orthorhombic TiAlO3 [Pnma] (+4.5% biaxial strain in the (001) plane) was studied in r2SCAN meta-GGA, where its volume equals 10 Å³/atom.